formula & space group & case & theory & remark & result \\
\hline
uncoated hexagonal La2O3 (0001) & - & ordered monolayer of the sulfonic acid C6H6O3S (R-SO3H → RSO3* + H*, R = phenyl, H* on a surface anion) & rev-vdW-DF2 & not checked against measurements; a small difference, which magnifies errors; at one density or more, includes a rearrangement of the surface & reaction energy per added molecule (on going from 2.99 to 3.74 per nm², negative if favourable) -3.2 eV; reaction energy per added molecule (on going from 3.74 to 4.99 per nm², negative if favourable) -0.9 eV \\
substitutional Ge on an In site near the amorphous HfO2/amorphous In3GaZn2O8 interface & - & layer: amorphous In3GaZn2O8, distance from interface 2: 0.7 Å, bonded atoms: 6 O & HSE & one site in one model; shallow levels aren't counted & stable charge across the gap of amorphous In3GaZn2O8 1 e \\
single Sn adatom at an A step (with a square microfacet) of Ti(0001) & - & - & r²SCAN+rVV10 & this method missed its lab check on barriers & hopping barrier along the step's foot 0.244 eV; barrier for descending the step by a hop, from its upper edge 1.084 eV; barrier for descending the step by exchange, from its upper edge 0.177 eV \\
Al(N(CH3)2)3 adsorbed on Al-terminated θ-CuAl2(001) precovered with 8.2 Cl per nm² & - & slab area 1.83 × 10⁻¹⁴ cm² per cell & rev-vdW-DF2 & this method missed its lab check on clean surfaces; the surface itself rearranges; it binds differently on the clean surface & change in adsorption energy from the clean surface (positive if weaker) 1.96 eV \\
amorphous indium gallium oxide with an atomic In:Ga ratio of 1:2 & - & O atom (of a hydroxyl; neighbours Ga at 1.90 Å (which has 3 O), Ga at 1.94 Å (5 O); H at 0.973 Å; 0.97 Å from the defect) at interstitial H (charge -1; as a hydroxyl; nearest metals Ga at 2.5 Å, Ga at 2.6 Å, In at 2.8 Å, In at 3.0 Å and In at 3.1 Å) & r²SCAN & such values missed their lab check; a learned potential made the glass; metals trap two of the electrons, and in HSE06 such forms are almost never as stable as charge +1; includes a lasting rearrangement of the glass; the sign means little, as η is near 1 & quadrupole coupling C_Q of ¹⁷O 6.98 MHz; field-gradient asymmetry η 0.96 \\
vitreous La2Si2O7 & - & reaction La-O + CH3OH → La-OCH3 + H-O of one molecule with one La-O bond, for one 2.74 Å La–O linkage taken as typical, its attacked La having 7 bonds to O and its outgoing O bridging 4 La at 94°, 105° and 133° to the linkage & PBE0-D3(BJ) on r²SCAN+rVV10 geometries & a learned potential made the glass & theoretical gap of the cell at Γ (before the molecule comes) 6.96 eV; theoretical gap of the cell at Γ (with the molecule beside it, before it reacts) 7.01 eV; theoretical gap of the cell at Γ (at the transition state) 6.70 eV; theoretical gap of the cell at Γ (in the product) 6.87 eV \\
product complex of the gas-phase ligand exchange Ru(CH2CHCH2)2(cod) + BH3 → RuH(CH2CHCH2)(cod) + BH2CH2CHCH2 & - & singlet; cod: 1,5-cyclooctadiene & ωB97X-D3(BJ) & - & Ru-C distance (bond that the reaction breaks) 3.40 Å; Ru-C Mayer bond order (bond that the reaction breaks) 0.02; B-H distance (bond that the reaction breaks) 1.36 Å; B-H Mayer bond order (bond that the reaction breaks) 0.55; Ru-H distance (bond that the reaction forms) 1.72 Å; Ru-H Mayer bond order (bond that the reaction forms) 0.38 \\
H2Se adsorbed on bare monoclinic HfO2(-111) & - & coverage 0.76 per nm², reacted: split into SeH (on Hf) and H (on O), 1 Se-H bond opened & r²SCAN+rVV10 & not checked against measurements; other products may be lower & reactive adsorption energy from the gas (negative if exothermic) -1.97 eV \\
interstitial H near the interface of SiO2 on relaxed Si0.5Ge0.5(001) & - & 1.0 Å from interface 2 on the a-SiO2 side, q = +1: 1 Ge + 1 Si neighbours, q = -1: 1 Si neighbours & HSE & one site in one model; a metastable level; this method missed its lab check & vertical level above valence band of Si0.5Ge0.5 (charge -1 to 0) 0.17 eV; relaxation energy after the vertical transition (charge -1 to 0) 0.40 eV; mass-weighted displacement ΔQ between the charge states (0/-1) 4.3 amu^½ Å \\
dissociation of adsorbed N2O into adsorbed NO and N on CH2CHCHCH2-precovered Mo(110) (1.8 CH2CHCHCH2 per nm²) & - & slab area 1.12 × 10⁻¹⁴ cm² per cell & harmonic transition-state theory on optB88-vdW//rev-vdW-DF2 & the same calculation in rev-vdW-DF2 missed its lab check on clean surfaces' barriers; the layer has a lower arrangement that the search missed; the layer rearranges into a higher form than its reference, and a lower one may exist & log10 of the reaction probability per collision from the gas (300 °C, if the layer doesn't block it) 0.0 \\
ordered Hf0.5Zr0.5O2 & Pc, No. 7 & complex of Y incorporated on the Zr sublattice and Ta incorporated on the Hf sublattice, polar orthorhombic phase, Hf and Zr in alternate (001) planes, charge +1, spin 1/2, about C1 symmetry, nucleus: Y with 8 O at 2.19 to 3.02 Å, part of the defect, 2.38 Å from the atom with the most spin & r²SCAN on HSE06 geometries & a lower, rearranged state exists & net spin on the atom (in its Voronoi cell) -0.002 electrons \\
HCOO on Ir(211) at an initial Cp coverage of 1.6 nm⁻² & - & slab area 1.82 × 10⁻¹⁴ cm² per cell & optB88-vdW//rev-vdW-DF2 & the same calculation in rev-vdW-DF2 missed its lab check on clean surfaces & formation energy (against H2O(g), CH4(g) and H2(g)) 0.33 eV \\